DFT results

Formula	Symmetry	Case	Functional	Remark	Result
gas-phase dissociative electron attachment e⁻ + BH3(SMe2) → BH2(SMe2) + H⁻	-	-	PBE0-D3(BJ)//ωB97X-D3(BJ)	not checked against measurements	thermochemical threshold energy at 0 K 3.26 eV
layered hexagonal AlN (layers constrained to be planar) co-doped with 2.08% Zn on the cation sublattice and 2.08% O on the anion sublattice	-	unstressed, disorder represented by a single Al47ZnN47O quasirandom cell	r2SCAN+rVV10	not checked against measurements	lattice constant a 3.292 Å; lattice constant c 4.143 Å
gas-phase reaction MoOCl3 + HI → MoOCl2I + HCl	-	-	ωB97X-D3(BJ)	-	reaction entropy at 298 K and 1 bar -5.6 J/(mol K); zero-point contribution to the reaction enthalpy 2.4 kJ/mol
2H-molybdenum ditelluride	P6_3/mmc	Re replacing Mo	G0W0 from r2SCAN + r2SCAN+rVV10 relaxation energies	spin-orbit coupling matters here, and is left out; less sure for a partly filled d or f shell; not converged with the cell's size; not checked against measurements	transition level above valence band (+1/0) 0.79 eV
Ni(CH3CH(CH3)NC(CH2)NCH(CH3)CH3)(iPr-amd) adsorbed on Ni/Si-terminated NiSi(111)	-	iPr-amd: N,N'-diisopropylacetamidinate	rev-vdW-DF2	some starts fell apart, so it may be short-lived	net Bader charge on the adsorbate -2.07 e; work function change on adsorption (one adsorbate per 1.54 nm²) -1.42 eV; highest harmonic wavenumber of the adsorbate 3112 cm-1
cassiterite (tin dioxide)	-	W replacing Sn, total magnetization (μB): 0 for q = +2, 1 for q = +1	r²SCAN	such barriers missed their lab check, and real ones can be far lower	classical capture barrier from the configuration-coordinate curves (electron capture at charge +2) 0.03 eV; Marcus capture barrier (electron capture at charge +2) 0.03 eV; classical capture barrier from the configuration-coordinate curves (hole capture at charge +1) 0.09 eV; Marcus capture barrier (hole capture at charge +1) 0.09 eV
NbCl(g) + e⁻ → Nb(g) + Cl⁻(g)	-	-	CCSD(T)//ωB97X-D3(BJ)	not checked against measurements	thermochemical threshold energy at 0 K 0.99 eV
ferroelectric lithium tantalate	R3c	F replacing O	HSE	this method missed its lab check on levels	zero phonon line (hole capture at charge 0) 5.20 eV; relaxation energy (hole capture at charge 0) 0.80 eV; mean phonon energy (hole capture at charge 0) 92 meV; lower bound on the Huang Rhys factor (hole capture at charge 0) 8.8; classical barrier to nonradiative capture (hole capture at charge 0) 6.01 eV; emission peak if radiative (hole capture at charge 0) 4.39 eV
*CHCHCCHO + *O → *CHCHCCO + *OH on Ru(10-15)	-	-	harmonic transition-state theory on optB88-vdW//rev-vdW-DF2	the same calculation in rev-vdW-DF2 missed its lab check on barriers	log10 of the forward rate constant in s⁻¹ (200 °C, per site at unit coverages) -6.0; log10 of the forward rate constant in s⁻¹ (300 °C, per site at unit coverages) -2.6; log10 of the forward rate constant in s⁻¹ (400 °C, per site at unit coverages) -0.2; log10 of the backward rate constant in s⁻¹ (300 °C, per site at unit coverages) 0.0
amorphous InGaZnO4 generated with a cooling rate of 3 K/ps	-	Ga atom (bonded to 4 O; 3.08 Å from the defect) at interstitial H (charge -1; as H on metal; nearest metals Ga at 1.6 Å, Zn at 2.0 Å, Zn at 2.4 Å, Ga at 3.1 Å and Zn at 3.1 Å)	HSE06 on r2SCAN geometries	such values missed their lab check; a learned potential made the glass; usually not the lowest form at this charge	quadrupole coupling C_Q of ⁷¹Ga 19.5 MHz
Sn single atom on defective free-standing 1H-TaS2 monolayer with one missing Ta atom	-	in the ground-state configuration	rev-vdW-DF2	-	distance from the sheet's mid-plane 0.01 Å; Bader charge of Sn 1.32 e; Hirshfeld moment of Sn 0.00 μB; net spin moment 0 μB; shortest Sn-S distance 2.60 Å; shortest Sn-Ta distance 3.43 Å
NH2/NH-terminated amorphous Si3N4 (4.3 NH2/nm², 4.3 NH/nm²)	-	dichlorobis(cyclopentadienyl)hafnium adsorbed on a full inhibitor layer of acetic acid (bound by AcOH + NH2* → C2H3O2* + NH3; 4.3 per nm²), less one molecule per cell,, 1.16 nm² supercell	rev-vdW-DF2//r2SCAN+rVV10	not checked against measurements; one patch of a glass that a learned potential made; the slab has a lower form	molecular adsorption energy (negative if bound) -0.93 eV
aqueous cleavage of the Si-O bond of Si(OH)-O at a corner of the cube Si8O12, whose other corners bear H (a cluster model of SiO2) by H3PO4	-	with 3 extra explicit water molecules and 1 M etchant, via an associative route	ωB97M-V/SMD//B3LYP-D4	this method missed its lab check; the change with temperature is unreliable	Gibbs energy barrier at 80 °C (largest rise from the reactants or any minimum reached first) 93.5 kJ/mol; log10 of the Eyring rate per bond in s⁻¹ (80 °C, 1 mol/L of etchant) -1.0; Gibbs energy barrier at 160 °C (largest rise from the reactants or any minimum reached first) 111.3 kJ/mol; log10 of the Eyring rate per bond in s⁻¹ (160 °C, 1 mol/L of etchant) -0.5
Si(001)-(2×1)-H surface, one Ge atom located just below the surface reaction site	-	reaction H* + H* → H2(g) (recombinative desorption) at the two atoms of one dimer (Si-H and Si-H), 2.36 nm² surface cell	RPBE//r2SCAN+rVV10	r2SCAN+rVV10 missed its lab check on barriers	activation barrier 2.53 eV; reverse barrier (from the adsorbed products) 0.69 eV
elementary step CH3C(CH)CH* → CH2C(CH)CH* + H* on Si-terminated MoSi2(10-11) (hexagonal phase)	-	-	RPBE//rev-vdW-DF2	not checked against measurements	reaction energy (each species adsorbed separately) 0.41 eV
SnO2 (P42/mnm) with H on 2.08% of the O sites (1.1×10²¹ cm⁻³)	-	periodic array of neutral dopants, at the undoped r2SCAN lattice, no spin-orbit coupling	LAK on r2SCAN geometries	the same calculation in HSE06 missed its lab check	optical effective mass of the electrons 0.574 m_e; unscreened plasma energy 1.66 eV